First-principles data

PBE gives trigonal Al3PAsSb (P3m1, #156) a mh* (harmonic average over directions) of 0.241 m₀.

GFN1-xTB (tight binding) predicts that rhombohedral ordered Ge0.625Si0.375 (R3m, #160) (+1.5% uniaxial strain along [0001]) (remark: doubtful: the gap is so narrow that the bands may be inverted) has a mh* (harmonic average over directions) of 0.140 m₀.

LDA predicts that tetragonal Ga3B2N5 (I-4m2, #119) (+1.5% shear strain between [001] and [110]) has a mh* (harmonic average over directions) of 0.517 m₀.

r2SCAN gives orthorhombic BaPbZr2O6 (Pmm2, #25) (remark: doubtful) a mh* (harmonic average over directions) of 1.681 m₀.

r2SCAN gives CuPt-ordered In0.5Al0.5P (R3m, #160) a mh* (harmonic average over directions) of 0.284 m₀.

PBE gives monoclinic Mg2ScVO6 (Cc, #9) (remark: doubtful) a mh* (harmonic average over directions) of 3.649 m₀.

PBE predicts that tetragonal ordered PbS0.6Te0.4 (I-4m2, #119) (remark: doubtful) has a mh* (harmonic average over directions) of 0.570 m₀.

GFN1-xTB (tight binding) predicts that monoclinic GaB4P5 (Cm, #8) (-1.2% biaxial strain in the (001) plane) has a mh* (harmonic average over directions) of 0.264 m₀, a ΔE vs. the undeformed cell of 3.396 meV per atom and a direction-averaged in-plane stress σip (positive for tension) of -3.344 GPa.

revTPSS predicts that rhombohedral Zr3Ge3N8 (R3, #146) (remark: doubtful) has a mh* (harmonic average over directions) of 2.089 m₀.

revPBE predicts that orthorhombic BaAg2SnS4 (I222, #23) (+2.25% shear strain between [100] and [010]) has a mh* (harmonic average over directions) of 0.495 m₀, a ΔE vs. the undeformed cell of 0.599 meV per atom and a shear stress of 0.306 GPa.

PBE+D3(BJ) gives MgZn3S2Se2 (P3m1) (at 4 GPa) a mh* (harmonic average over directions) of 0.360 m₀.

LDA gives rhombohedral Bi3InS3Se3 (R3m, #160) (-2% biaxial strain in the (001) plane) a mh* (harmonic average over directions) of 0.562 m₀.

LDA predicts that Al4Se3S (P3m1) has a mh* (harmonic average over directions) of 0.408 m₀.

r2SCAN predicts that trigonal TiSiC2 (P3m1, #156) (remark: doubtful) has a mh* (harmonic average over directions) of 3.374 m₀.

PBE+D3(BJ) predicts that In8Se5S3 (P3m1) has a mh* (harmonic average over directions) of 0.157 m₀.

r2SCAN predicts that monoclinic lead diselenite (PbSe2O5) (P21/c, #14) has a mh* (harmonic average over directions) of 1.525 m₀.

LDA (VWN) gives cubic ordered NaBr0.75Cl0.25 (Pm-3m, #221) (+2% biaxial strain in the (001) plane) a mh* (harmonic average over directions) of 1.008 m₀.

PBE gives trigonal Ge2Sb2S5 (P-3m1, #164) a mh* (harmonic average over directions) of 0.364 m₀.

GLLB-SC predicts that tetragonal Ti5SiN8 (I-4, #82) (remark: doubtful) has a mh* (harmonic average over directions) of 1.678 m₀.

GFN1-xTB (tight binding) gives orthorhombic B2NP (Cmm2, #35) a mh* (harmonic average over directions) of 0.494 m₀.

mBJ predicts that In2GaAlO6 (P-6m2) has a mh* (harmonic average over directions) of 2.610 m₀.

WC gives trigonal Al3As2Sb (P3m1, #156) a mh* (harmonic average over directions) of 0.314 m₀.

PBEsol predicts that LuBiAl2O6 (R3) (-1.2% biaxial strain in the (0001) plane) has a mh* (harmonic average over directions) of 1.604 m₀.

LDA predicts that monoclinic In2AlP2As (Cm, #8) has a mh* (harmonic average over directions) of 0.177 m₀.

r2SCAN predicts that Mg3Zn3S5Se (P3m1) (-1.5% uniaxial strain along [11-20]) has a mh* (harmonic average over directions) of 0.484 m₀, a ΔE vs. the undeformed cell of 1.204 meV per atom and a uniaxial stress σ (positive in tension) of -1.173 GPa.

As measured, unstrained SnSe (orthorhombic, Pnma) has a hole mass of 0.15 m_e (density-of-states). optB88-vdW predicts that orthorhombic tin selenide (SnSe) (Cmcm, #63) (-1.5% uniaxial strain along [100]) has a mh* (harmonic average over directions) of 0.119 m₀.

PBE predicts that rhombohedral ordered MgSe0.4Te0.6 (R-3m, #166) (remark: doubtful: the cell isn't fully relaxed) has a mh* (harmonic average over directions) of 0.587 m₀.

In the lab, unstrained SiC (phase not stated) shows a hole mass of 1 m_e. GFN1-xTB (tight binding) gives 8H-silicon carbide (+1.6% biaxial strain in the (0001) plane, other dimensions held) a mh* (harmonic average over directions) of 0.883 m₀, a ΔE vs. the undeformed cell of 9.136 meV per atom and a direction-averaged in-plane stress σip (positive for tension) of 7.828 GPa.

PBEsol+D3(BJ) predicts that rock salt magnesium oxide (+3% uniaxial strain along [111]) has a mh* (harmonic average over directions) of 0.843 m₀, a ΔE vs. the undeformed cell of 8.759 meV per atom and a uniaxial stress σ (positive in tension) of 10.10 GPa.

LDA gives orthorhombic ordered Sn0.75Si0.25O2 (Cmmm, #65) (at 15 GPa) a mh* (harmonic average over directions) of 1.444 m₀.

PBEsol predicts that monoclinic ordered Rb0.4K0.6Cl (C2/m, #12) (-1.2% biaxial strain in the (010) plane) (remark: doubtful) has a mh* (harmonic average over directions) of 1.290 m₀.

LDA gives tetragonal Ba2TiSnO6 (P4/mmm, #123) a mh* (harmonic average over directions) of 1.305 m₀.